DFT results

We ran DFT (r2SCAN) on Y4ON3 [Pm-3m] and found that its rigidity modulus is 125 GPa and its E-modulus is 301 GPa.
We ran r2SCAN+rVV10 on Ge9 Sn1 [P2₁] and found that its magnetization M is 0.00 μB per atom.